Compound, Symmetry, Case, Functional, Remark, Result
ordered Cd0.75Hg0.25S, "P3m1, trigonal", uniaxially strained by +1% along [11-20], Stillinger-Weber (force field), -, energy difference ΔE with respect to the unstrained lattice 0.746 meV per atom; axial stress under uniaxial loading (tensile positive) 0.942 GPa
tetragonal SnO, -, "(001) biaxial strain, ε = -1.5%", DFT (LDA), -, "near-Fermi-level density of states (DOS, window half-width ≈ 0.2 eV) 0.050 states/eV per atom; energy difference ΔE with respect to the unstrained lattice 4.439 meV per atom; mean in-plane stress (negative in compression) -2.801 GPa"
YHf2Nb, "Pmm2, orthorhombic", -, DFT (PBEsol), doubtful: it includes the strain energy of another functional's geometry, formation enthalpy 0.23 eV per atom
NbTiSiGe, "Pm, monoclinic", -, SevenNet-0 (machine-learned potential), -, formation enthalpy -0.63 eV per atom